Simulation summary

crystal & space group & functional & remark & ΔE_mix vs. I4/mmm Ba2SnO4 and I4/mmm Ba2HfO4 [meV/atom] \\
\hline
Ba4HfSnO8 & Cmmm & mBEEF & doubtful: it includes the strain energy of another functional's geometry & -4.403 \\